First-principles data

amorphous ZrSiO4, reaction Zr-O + H2O → Zr-OH + H-O of one molecule with one Zr-O bond, at one 2.09 Å bond picked for a low transition state, with the attacked Zr bonded to 5 O, and the leaving O to 3 Zr at angles of 98° and 149° to the bond, at the transition state | r2SCAN+rVV10 (remark: a learned potential made the glass; other bonds change too; the attacked bond doesn't fully break) | Bader charge of the attacked Zr 2.65 e | Bader charge of the leaving O -1.33 e | Bader charge of the molecule's O -1.33 e | Bader charge of the transferred H 0.62 e
amorphous phase of ZrO2, reaction Zr-O + H2O → Zr-OH + H-O of one molecule with one Zr-O bond, before exposure to the molecule, at a single typical 2.02 Å bond, target Zr 7-fold coordinated by O, leaving O 3-fold by Zr at 107° and 145° to the bond | r2SCAN+rVV10 (remark: a learned potential made the glass) | Bader charge of the attacked Zr 2.66 e | Bader charge of the leaving O -1.30 e
amorphous phase of Zr2Al2O7, reaction Zr-O + HF → Zr-F + H-O of one molecule with one Zr-O bond, at one 2.03 Å bond picked for a low transition state, with the attacked Zr bonded to 7 O, and the leaving O to 1 Al and 2 Zr at angles of 104° and 129° to the bond, in the product | r2SCAN+rVV10 (remark: a learned potential made the glass; other bonds change too; the molecule falls apart with no barrier; the attacked bond doesn't fully break) | Bader charge of the attacked Zr 2.67 e | Bader charge of the leaving O -1.46 e | Bader charge of the molecule's F -0.87 e | Bader charge of the transferred H 0.66 e